Computed values

1. InGa2AlP4 [P-42m, tetragonal]: PBEsol formation energy per atom -0.38 eV/atom
2. W6Si3CN2 [P2, monoclinic]: LDA (remark: doubtful: it includes the strain energy of another functional's geometry) formation energy per atom -0.20 eV/atom
3. Ca2LaNi [P4mm, tetragonal]: OFR2 (remark: doubtful: it includes the strain energy of another functional's geometry) formation energy per atom -0.06 eV/atom
4. MgZr6Sn [P-6m2, hexagonal]: HSE06 formation energy per atom -0.20 eV/atom
5. HfZr4Zn [P4/mmm]: optB88-vdW (remark: doubtful: it includes the strain energy of another functional's geometry) formation energy per atom -0.07 eV/atom
6. Ca4Bi4O8I3Br [Cm, monoclinic]: r2SCAN (remark: doubtful: it includes the strain energy of another functional's geometry) formation energy per atom -2.06 eV/atom
7. Fe3Al2 [Fdd2, orthorhombic]: HSE06 (remark: doubtful: it includes the strain energy of another functional's geometry) formation energy per atom -0.08 eV/atom
8. KRb5Au2Br4 [C2/m]: r2SCAN formation energy per atom -1.47 eV/atom
9. Sc3Al2As3Se3 [Pmm2, orthorhombic]: PBEsol formation energy per atom -0.85 eV/atom
10. Co5Si3 [Cmmm, orthorhombic]: r2SCAN (remark: doubtful) formation energy per atom -0.35 eV/atom
11. Pt4AgZn5 [P4/mmm, tetragonal]: LDA (remark: doubtful: it includes the strain energy of another functional's geometry) formation energy per atom -0.48 eV/atom
12. HfZrW4 [F-43m, cubic]: PBEsol formation energy per atom -0.15 eV/atom
13. LaIrRhSb2 [P4/nmm, tetragonal]: HSE06 (remark: doubtful: it includes the strain energy of another functional's geometry) formation energy per atom -0.98 eV/atom
14. Pb2Bi2AsPO10 [P1]: r2SCAN formation energy per atom -1.68 eV/atom
15. potassium metathioborate (KBS2) [R-3c, rhombohedral]: PET-OMat-S+D3(BJ) (machine-learned potential) formation energy per atom -0.97 eV/atom
16. Be2CdSe3 [Cc, monoclinic]: SCAN (remark: doubtful: it includes the strain energy of another functional's geometry) formation energy per atom -0.81 eV/atom
17. PdAu3Cu2In3 [P-62m, hexagonal]: HSE06 (remark: doubtful: it includes the strain energy of another functional's geometry) formation energy per atom -0.22 eV/atom
18. AlSiCN [P3m1, trigonal]: HSE06 formation energy per atom -0.87 eV/atom
19. In2Te [P-3m1]: r²SCAN+SOC formation energy per atom -0.27 eV/atom [observed: In2Te (phase not stated): formation enthalpy -19 kcal/mol, or -0.275 eV/atom (298 K)]
20. La3Zn2 [I4/mmm]: PET-MAD-S 1.6 (machine-learned potential) formation energy per atom -0.25 eV/atom
21. Hf4Bi5Sb3 [Fmm2, orthorhombic]: HSE06 formation energy per atom -0.24 eV/atom
22. BeCd2ZnS4 [R3m, rhombohedral]: PET-OMat-S (machine-learned potential) formation energy per atom -0.69 eV/atom
23. W3MoS4Te4 [Cm], sheet, 1 layer: r²SCAN+rVV10 formation energy per atom -0.49 eV/atom
24. NbV2Ru6Zn3 [Immm, orthorhombic]: HSE06 formation energy per atom -0.38 eV/atom